Task: estimate the transition-state theory on HSE06-D3(BJ)//r2SCAN+rVV10 result for the reaction C8H11O2Si* + H* → C6H6 + C2H6O2Si* at a full inhibitor layer of trimethoxy(phenyl)silane (bound by SiPh(OMe)3 + H* → SiC8H11O2* + CH4O; 2.5 per nm²) on amorphous HfO2 surface bearing 6.7 OH groups per nm² (surface cell area 1.19 nm²) (remark: r2SCAN+rVV10 missed its lab check on layers' densities and losses; one patch of a glass that a learned potential made; other bonds change too; the loss may only thin the layer; with estimated vibrations).
Answer: log10 of the net rate per site in s⁻¹ at 150 °C, for this reaction in the absence of competing ones -9.0, log10 of the net rate per site in s⁻¹ at 250 °C, for this reaction in the absence of competing ones -4.8, log10 of the net rate per site in s⁻¹ at 350 °C, for this reaction in the absence of competing ones -2.0 and log10 of the net rate per site in s⁻¹ at 450 °C, for this reaction in the absence of competing ones 0.1

Q: What does transition-state theory on optB88-vdW//r2SCAN+rVV10 give for the reaction O-H* + Ru(EtCp)2 → O-Ru(EtCp)* + EtCpH (Ru(EtCp)2 = bis(ethylcyclopentadienyl)ruthenium) at a full inhibitor layer of pivalic acid (bound by tBuCOOH + OH* → C5H9O2* + H2O; 2.8 per nm²), less one molecule per cell, on amorphous SiO2 with 4.1 OH per nm² (1.45 nm² cell, gas at 10 Pa) (remark: not checked against measurements; one patch of a glass that a learned potential made; the separated products may be too high; the slab has a lower form; with estimated vibrations)?
A: The log10[k_des(product) (s⁻¹)] at 250 °C is 6.4.

Q: What does r2SCAN+rVV10 give for the reaction [C4H10O3P]* + Mo(CO)6 → [C4H10O3P]Mo(CO)5* + CO at a full inhibitor layer of butylphosphonic acid (bound by BuPO3H2 → PC4H10O3* + ½ H2; 5.6 per nm²), less one molecule per cell, on bare TiN(100) surface (surface cell area 1.78 nm²) (remark: not checked against measurements; from a constrained structure, not a true saddle)?
A: The ETS relative to the separated reactants is 3.25 eV.

Task: estimate the transition-state theory on optB88-vdW//r2SCAN+rVV10 result for the reaction SiH(NMe2)3 → Si(NMe2)3* + H* (SiH(NMe2)3 = tris(dimethylamino)silane) at a full inhibitor layer of butanethiol (bound by BuSH → C4H9S* + ½ H2; 6.1 per nm²), less one molecule per cell, on clean W(110) surface (lateral cell area 1.48 nm², under 10 Pa of gas) (remark: not checked against measurements; from a constrained structure, not a true saddle; the inhibitors move aside, over an unknown barrier; the reference layer relaxed to a lower form; with estimated vibrations).
Answer: Arrhenius activation energy Ea with the adsorbed state as initial state, T = 250 °C 4.33 eV, common logarithm of the forward reaction rate coefficient (per second, from the adsorbed state) at 250 °C -31.4 and log10 of the reaction probability at 250 °C -43.5